We ran GGA-PBEsol on LuCuSi (P63/mmc) and found that its formation energy from the elements is -0.7 eV per atom. When Ti substituting for Hf in HfPt3Pd4 (C2/m) (1 in 4) is calculated with r²SCAN, the lattice parameter along the a axis is 16.16 Å, the lattice parameter b is 4.002 Å, the lattice constant c is 3.929 Å, the mean distance between the dopant and its 12 nearest neighbours is 2.755 Å and the lattice volume change on a per-atom basis is -0.868 %. When the (100) ordered Hg$_{0.5}$Zn$_{0.5}$Te surface (Pmn2$_1$) (thickness t = 8.9 Å) is calculated with HSE, the specific surface energy is 0.2 J/m². When the (010) face of TaW$_4$Mo intermetallic (P2$_1$/m) (thickness t = 8.9 Å) is calculated with HSE (remark: doubtful: it includes the strain energy of another functional's geometry), the specific surface energy is 3.6 J/m². We ran GGA-PBEsol on the (10-10) surface of SrThCl6 (R-3) (5.9 Å film) and found that its computed direct band gap is 4.226 eV. We ran r²SCAN on the vanadium selenide V$_3$Se$_4$ (C2/m) (remark: doubtful) and found that its magnetic moment per atom is 0.3 μB/atom. When a Zr substitutional on vanadium (Zr$_\text{V}$) in wolframite-type VInO$_4$ (P2/c) (1/4 substitution) is calculated with PBEsol+U, the net spin magnetic moment per cell is 1 μB and the maximum site-projected spin moment is 0.405 μB. When a Cu substitutional on Zn (CuZn) in Ni$_2$AuZn intermetallic (P4/mmm) (1/8 substitution) is calculated with r²SCAN, the electronic DOS in a window of about ±0.4 eV centered on the Fermi energy is 0.755 states/eV per atom, the near-E$_F$ spin polarization is -58.69 %, the net spin magnetic moment per cell is 6.512 μB and the maximum site-projected spin moment is 0.461 μB. When a neutral Np vacancy in NpB2 (P6/mmm) (24-atom cell, B-rich) is calculated with MACE-MPA-0 (machine-learned potential), the energy of formation is 1.7 eV. When CrW$_4$NbTiTa (Cm) is calculated with PET-OMat-S (machine-learned potential), the excess enthalpy over a mechanical mixture of R$\bar{3}$m TaNb$_2$W$_4$Cr and R$\bar{3}$m TaTi$_2$W$_4$Cr is -5.792 meV/atom. We ran r²SCAN on a neutral Sr vacancy (VSr) in SrPd$_3$Au$_2$ intermetallic (P6/mmm) (36 atoms/cell) and found that its electronic DOS in a window of about ±0.4 eV centered on the Fermi energy is 0.609 states/eV per atom. We ran BEEF-vdW on Ti5SiCN3 (Imm2) and found that its cell volume per atom is 11 Å³ per atom. We ran r²SCAN on the (101) face of Ta$_2$Nb$_2$Mn intermetallic (I4/mmm) (thickness t = 12.4 Å) and found that its specific surface energy is 2.9 J/m². We ran r²SCAN on a neutral C interstitial (C$_\text{i}$) in Mg$_8$ScPt$_6$ intermetallic (R$\bar{3}$) (30 atoms/cell) and found that its electronic DOS in a window of about ±0.4 eV centered on the Fermi energy is 0.367 states/eV per atom. When a neutral Sc vacancy (VSc) (site 2 of 2) in scandium indium nitride Sc$_2$InN$_3$ (C2/c) (36 atoms/cell) is calculated with TM, the computed E$_{gap}$ (HOMO-LUMO) is 0.000 eV. When Pt$_5$Cu$_3$ intermetallic (R$\bar{3}$m) is calculated with PET-OMat-S (machine-learned potential), the Hill-averaged shear modulus G$_H$ is 72.78 GPa, the E$_{Hill}$ is 196.4 GPa, the elastic stiffness c11 is 343.1 GPa, the elastic stiffness c12 is 159.9 GPa, the elastic stiffness c13 is 156.7 GPa and the elastic stiffness c33 is 325.4 GPa.